Calculated properties

| compound | system | method | remark | result |
|---|---|---|---|---|
| 5-layer stack of MoS2 in AbA CaC AcA CaC AcA stacking | sites lettered from the bottom, anions in capitals | rev-vdW-DF2 | not checked against measurements | atom-averaged electrostatic potential of layer 2 minus that of layer 1 (counting from the bottom) 69.9 mV; atom-averaged electrostatic potential of layer 3 minus that of layer 2 (counting from the bottom) -0.2 mV; atom-averaged electrostatic potential of layer 4 minus that of layer 3 (counting from the bottom) -0.1 mV; atom-averaged electrostatic potential of layer 5 minus that of layer 4 (counting from the bottom) -8.7 mV |
| 5L-WS₂ (AbA BcB CaC AbA BcB) | sites lettered from the bottom, anions in capitals | HSE06 on r2SCAN+rVV10 geometries | not checked against measurements | atom-averaged electrostatic potential of layer 2 minus that of layer 1 (counting from the bottom) -41.6 mV; atom-averaged electrostatic potential of layer 3 minus that of layer 2 (counting from the bottom) -49.2 mV; atom-averaged electrostatic potential of layer 4 minus that of layer 3 (counting from the bottom) -49.6 mV; atom-averaged electrostatic potential of layer 5 minus that of layer 4 (counting from the bottom) -54.4 mV |
| a 3-layer stack of BN in Ab Ca Ab stacking | sites lettered from the bottom, anions in capitals | r2SCAN+rVV10 | not checked against measurements | atom-averaged electrostatic potential of layer 2 minus that of layer 1 (counting from the bottom) -91.6 mV; interlayer charge transfer (electrons moving from layer 1 up to layer 2) 2.97 ×10¹² cm⁻²; atom-averaged electrostatic potential of layer 3 minus that of layer 2 (counting from the bottom) 91.6 mV; interlayer charge transfer (electrons moving from layer 2 up to layer 3) -2.97 ×10¹² cm⁻² |
| 5-layer stack of InSe in AbbA CaaC AbbA CaaC AbbA stacking | sites lettered from the bottom, anions in capitals | rev-vdW-DF2 with spin-orbit coupling | not checked against measurements | atom-averaged electrostatic potential of layer 2 minus that of layer 1 (counting from the bottom) 32.0 mV; atom-averaged electrostatic potential of layer 3 minus that of layer 2 (counting from the bottom) -9.4 mV; atom-averaged electrostatic potential of layer 4 minus that of layer 3 (counting from the bottom) 9.4 mV; atom-averaged electrostatic potential of layer 5 minus that of layer 4 (counting from the bottom) -32.0 mV |